r2SCAN for the defects, against the other code's G0W0 band edges gives Cd2SiO4 (space group Fddd) an n-type pinning energy below the G0W0 conduction band minimum of -0.84 eV.